First-principles data

Q: What does HSE06 give for Zr substituting for Nb in NbAs2 (C2/m) (1 in 16) (remark: doubtful: it includes the strain energy of another functional's geometry)?
A: The substitution energy is -0.3 eV.